Calculated properties

HfPbGe2O8 (space group Pmmm) / PET-MAD-S 1.6 (machine-learned potential) / B0 213 GPa
CsRb2TcO4 (space group I-4) / HISS / B0 28 GPa
ZrMoZn4 (space group F-43m) / GGA-PBEsol / B0 151 GPa
Y2IrSi (space group Amm2) / HISS / B0 101 GPa
Zr6Ti4ZnAg (space group I4/mmm) / PET-MAD-S 1.6 (machine-learned potential) / B0 88 GPa
KMg2Cd2As3 (space group R-3m) / PET-OMat-S (machine-learned potential) / B0 33 GPa
YZrSb (space group P4/nmm) / GGA-PBEsol / B0 90 GPa
YCu4Ga (space group Cmmm) / PET-OMAD-S (machine-learned potential) / B0 111 GPa
ordered Hg0.4Zn0.6S0.6Se0.4 (space group R3m) / PET-MAD-S 1.6 (machine-learned potential) / B0 60 GPa
ordered AlP0.2Sb0.8 (space group Imm2) / PET-MAD-S 1.6 (machine-learned potential) / B0 55 GPa
AgZn5 (space group P-62m) / MACE-MPA-0 (machine-learned potential) / B0 72 GPa
KLi4CuO2Se (space group P4/mmm) / GGA-PBEsol / B0 45 GPa
Hf2PdCu (space group P4/mmm) / PET-OMAD-S (machine-learned potential) / B0 139 GPa
Sc2InAlN4 (space group R3m) / PET-OMAD-S (machine-learned potential) / B0 204 GPa
CsBC (space group P-6m2) / r²SCAN / B0 108 GPa
La2Ag3AuSi4 (space group C222) / PET-OMat-S (machine-learned potential) / B0 96 GPa
RhPt5 (space group C2/m) / SevenNet-0 (machine-learned potential) / B0 248 GPa
Ga3InAs2Sb2 (space group Pmm2) / LDA+SOC / B0 59 GPa
Ti3Cu2 (space group I4/mmm) / GGA-PBEsol / B0 137 GPa
NbPdGe (space group P6_3/mmc) / HSE / B0 194 GPa
Si6Sn2CGe3 (space group Fmm2) / HSE / B0 80 GPa
NiRhPt4Al6 (space group I4/mmm) / GGA-PBEsol / B0 166 GPa
NbAuAl2 (space group P4/mmm) / HSE / B0 155 GPa
NbRhCo4 (space group F-43m) / GGA-PBEsol / B0 242 GPa
TiNb2CN2 (space group I4mm) / GGA-PBEsol / B0 311 GPa
Y2SiGe3 (space group C2221) / GGA-PBEsol / B0 80 GPa
Mg3Rh4Al (space group P4/mmm) / GGA-PBEsol / B0 143 GPa
In2Ga3AlP6 (space group P-4m2) / PET-MAD-S 1.6 (machine-learned potential) / B0 74 GPa
Sc2PbSb (space group R-3m) / MACE-MPA-0 (machine-learned potential) / B0 58 GPa
La3YO8 (space group Cm) / MACE-MPA-0 (machine-learned potential) / B0 132 GPa
Ca2HgNP (space group P4/mmm) / GGA-PBEsol / B0 74 GPa
ordered Hf0.5Zr0.5TaSi (space group Cm) / GGA-PBEsol / B0 180 GPa